r²SCAN+rVV10 run on Y2MoO5(O2) [P21/c, monoclinic] finished: net magnetic moment = 0.00 μB per atom
DFT (r2SCAN) run on ordered Sr0.5Ca0.5HfO3 [Pmc21, orthorhombic] finished: bulk modulus = 167 GPa